DFT results

formula & symmetry & method & lowest Γ-point phonon frequency excluding acoustic modes (imaginary reported as negative) [1/cm] \\
\hline
LaPd2GeSb & P4/nmm & MACE-MPA-0 (machine-learned potential) & 37.01 \\